BiGaF₆ (R3̄, No. 148) by DFT-PBEsol → static dielectric constant 9.6
Mg7HgO8 (Pmmm) by DFT-PBEsol → static dielectric constant 14.8
Li₂MgBrCl₃ (Amm2, No. 38) by DFT-PBEsol → static dielectric constant 9.6
SrCaAuP (F4̄3m, No. 216) by N12 (remark: doubtful) → static dielectric constant 50.2
Mg2CdZnSe4 (P-42m) by r2SCAN+D3(BJ)-ATM → static dielectric constant 8.0
Al₄HfTiO₁₀ (Amm2, No. 38) by DFT (r2SCAN) (remark: doubtful: two programs disagree under PBEsol) → static dielectric constant 20.7
Sn₃GeS₈ (C2, No. 5) by DFT-PBEsol → static dielectric constant 9.8
Mg₄BiAsN₆ (Cm, No. 8), same cell size and shape as Mg₄BiSbN₆ by DFT (r2SCAN) → static dielectric constant 10.7
Li₄BaP₂ (R3̄m, No. 166) by DFT-PBEsol → static dielectric constant 20.6
BaAu₂O₂ (I4₁/amd, No. 141) by DFT (r2SCAN) → static dielectric constant 18.9
Ca₂Zn₂SeS₃ (C2, No. 5) by DFT (r2SCAN) → static dielectric constant 13.4
MgZn₄S₅ (I4̄, No. 82) by DFT-PBEsol → static dielectric constant 8.5